When the reaction Zr(NMe2)4 → Zr(NMe2)3* + NMe2* (Zr(NMe2)4 = tetrakis(dimethylamido)zirconium) at a full inhibitor layer of butanethiol (bound by BuSH → C4H9S* + ½ H2; 6.1 per nm²), less one molecule per cell, on clean Cu(111) surface (simulation cell cross-section 1.48 nm²) is calculated with rev-vdW-DF2//r²SCAN+rVV10 (remark: not checked against measurements; a higher saddle may lie on the way; a surface atom is drawn up, over an unknown barrier; an unconfirmed saddle), the E<sub>TS</sub> − E(separated reactants) is 3.15 eV, the ΔE‡ (from the adsorbed state) is 3.69 eV and the TS energy on the inhibited surface relative to that on the uninhibited surface, each at its best site is 4.01 eV.
We ran vdW-DF2 on adsorbed CF<sub>3</sub>COOH on bare Ir(111) (molecular adsorbate, areal density 0.98 nm⁻²) (remark: the same calculation in r2SCAN+rVV10 missed its lab check) and found that its adsorbate binding energy E<sub>b</sub> (more negative = stronger binding) is -0.07 eV.